harmonic transition-state theory on r2SCAN+rVV10//rev-vdW-DF2 run on the reaction SiFI2* → SiFI* + I* on Si-terminated ZrSi2(021) (axes c < a < b) (remark: the same calculation in rev-vdW-DF2 missed its lab check on barriers) finished: log10 of the forward rate constant in s⁻¹ (200 °C) = 8.4, log10 of the forward rate constant in s⁻¹ (300 °C) = 9.2, log10 of the forward rate constant in s⁻¹ (400 °C) = 9.7, log10 of the backward rate constant in s⁻¹ (300 °C, per site at unit coverages) = -0.1
harmonic transition-state theory on optB88-vdW//rev-vdW-DF2 run on dissociation of adsorbed TaBr5 into TaBr4* and Br* on Si-terminated TaSi2(10-12) bearing 3.9 N(CH3)2 per nm², 1.53 nm² surface supercell (remark: the same calculation in rev-vdW-DF2 missed its lab check on clean surfaces' barriers; it may split as it lands; the surface itself rearranges; may be too fast, as any rise to the separated fragments isn't counted) finished: log10 of the forward rate constant in s⁻¹ (200 °C) = 5.8, log10 of the forward rate constant in s⁻¹ (300 °C) = 7.1, log10 of the forward rate constant in s⁻¹ (400 °C) = 7.9
harmonic transition-state theory on r2SCAN+rVV10//rev-vdW-DF2 run on the reaction Ir(acac)(CO)2* + H* → Ir(CO)2* + Hacac* on Ir(211) precovered with 5.5 H per nm², 1.82 nm² cell, Hacac: acetylacetone (enol), acac: acetylacetonate (remark: the same calculation in rev-vdW-DF2 missed its lab check on clean surfaces' barriers; an adsorbed state may be short-lived; the barrier may be too low, as DFT didn't follow the whole path; DFT didn't follow the whole path; may be too fast, as any rise to the separated fragments isn't counted) finished: log10 of the forward rate constant in s⁻¹ (200 °C, per site at unit coverages) = -1.1, log10 of the forward rate constant in s⁻¹ (300 °C, per site at unit coverages) = 1.4, log10 of the forward rate constant in s⁻¹ (400 °C, per site at unit coverages) = 3.2
harmonic transition-state theory on RPBE//rev-vdW-DF2 run on dissociation step *CCHCCC → *CCHCC + *C on the (110) facet of RuAl terminated by both Al and Ru finished: log10 of the forward rate constant in s⁻¹ (200 °C) = 2.1, log10 of the forward rate constant in s⁻¹ (300 °C) = 4.0, log10 of the forward rate constant in s⁻¹ (400 °C) = 5.3, log10 of the backward rate constant in s⁻¹ (300 °C, per site at unit coverages) = -0.2
harmonic transition-state theory on optB88-vdW//rev-vdW-DF2 run on reaction SiH* → H* + Si* on Si-terminated Mo3Si(110) precovered with 14.8 Si per nm², 1.35 nm² surface supercell (remark: the same calculation in rev-vdW-DF2 missed its lab check on clean surfaces' barriers; an adsorbed state may be short-lived; the layer has a lower arrangement that the search missed) finished: log10 of the forward rate constant in s⁻¹ (200 °C) = 6.7, log10 of the forward rate constant in s⁻¹ (300 °C) = 7.8, log10 of the forward rate constant in s⁻¹ (400 °C) = 8.6
harmonic transition-state theory on rev-vdW-DF2 run on the reaction AlCl3* → AlCl2* + Cl* on Al-terminated γ-TiAl(110) precovered with 8.8 Cl per nm², 1.37 nm² cell (remark: this method missed its lab check on clean surfaces' barriers; the surface itself rearranges; the layer rearranges into a higher form than its reference, and a lower one may exist; an adsorbed state may be short-lived; the layer has a lower arrangement that the search missed; the search may have missed a lower arrangement of the layer; may include a further rebuilding of the surface; the layer is metastable; only an estimate, as no saddle converged; may be too fast, as any rise to the separated fragments isn't counted) finished: log10 of the forward rate constant in s⁻¹ (200 °C) = 0.1, log10 of the forward rate constant in s⁻¹ (300 °C) = 2.3, log10 of the forward rate constant in s⁻¹ (400 °C) = 3.9
harmonic transition-state theory on rev-vdW-DF2 run on NH3* + O* -> NH2* + OH* on Al/Cu-terminated η2 CuAl (001) (lattice parameters b < c < a) (remark: this method missed its lab check on barriers; a lower minimum lies just before the saddle) finished: log10 of the forward rate constant in s⁻¹ (200 °C, per site at unit coverages) = 13.0, log10 of the forward rate constant in s⁻¹ (300 °C, per site at unit coverages) = 13.1, log10 of the forward rate constant in s⁻¹ (400 °C, per site at unit coverages) = 13.1
harmonic transition-state theory on RPBE//rev-vdW-DF2 run on surface reaction CH3OH_ads → CH2OH_ads + H_ads on Mo(321) with 6.3 × 10¹⁴ cm⁻² of preadsorbed Br, 1.11 nm² surface supercell (remark: the layer rearranges into a higher form than its reference, and a lower one may exist) finished: log10 of the forward rate constant in s⁻¹ (200 °C) = 2.2, log10 of the forward rate constant in s⁻¹ (300 °C) = 4.0, log10 of the forward rate constant in s⁻¹ (400 °C) = 5.4, log10 of the backward rate constant in s⁻¹ (300 °C, per site at unit coverages) = 6.5
harmonic transition-state theory on RPBE//rev-vdW-DF2 run on reaction Rh(acac)(cod)* → Rh(acac)* + cod* on Rh(211) precovered with 5.6 CH3 per nm², 1.78 nm² cell, acac: acetylacetonate, cod: 1,5-cyclooctadiene (remark: the layer rearranges into a higher form than its reference, and a lower one may exist; a lower path may have been missed; DFT didn't follow the whole path; may be too fast, as any rise to the separated fragments isn't counted; the reactant is unbound in this method, so this means little) finished: log10 of the forward rate constant in s⁻¹ (200 °C) = -18.1, log10 of the forward rate constant in s⁻¹ (300 °C) = -12.8, log10 of the forward rate constant in s⁻¹ (400 °C) = -9.0
harmonic transition-state theory on r2SCAN+rVV10//rev-vdW-DF2 run on HCN* → CN* + H* on Pt(111) (remark: the same calculation in rev-vdW-DF2 missed its lab check on barriers) finished: log10 of the forward rate constant in s⁻¹ (200 °C) = 5.5, log10 of the forward rate constant in s⁻¹ (300 °C) = 6.9, log10 of the forward rate constant in s⁻¹ (400 °C) = 7.9, log10 of the backward rate constant in s⁻¹ (300 °C, per site at unit coverages) = 4.3, log10 of the reaction probability per collision from the gas (300 °C) = 0.0
harmonic transition-state theory on RPBE//rev-vdW-DF2 run on reaction Cu(hfac)(vtms)* + O* → Cu(vtms)* + CF3C(O)2CHC(CF3)O* on Cu(111), hfac: hexafluoroacetylacetonate, vtms: vinyltrimethylsilane, SiC5H12 (remark: only an estimate, as no saddle converged) finished: log10 of the forward rate constant in s⁻¹ (200 °C, per site at unit coverages) = -0.8, log10 of the forward rate constant in s⁻¹ (300 °C, per site at unit coverages) = 1.4, log10 of the forward rate constant in s⁻¹ (400 °C, per site at unit coverages) = 3.0, log10 of the backward rate constant in s⁻¹ (300 °C, per site at unit coverages) = 5.6
harmonic transition-state theory on rev-vdW-DF2 run on reaction RuF5* → RuF4* + F* on Ru/Si-terminated CsCl-type RuSi(110) precovered with 4.1 I per nm², 0.97 nm² surface supercell (remark: this method missed its lab check on clean surfaces' barriers; the surface itself rearranges; an adsorbed state may be short-lived; it may split as it lands; the layer rearranges into a higher form than its reference, and a lower one may exist; no saddle, as the path falls straight to the products; may be too fast, as any rise to the separated fragments isn't counted) finished: log10 of the forward rate constant in s⁻¹ (200 °C) = 13.0, log10 of the forward rate constant in s⁻¹ (300 °C) = 13.1, log10 of the forward rate constant in s⁻¹ (400 °C) = 13.1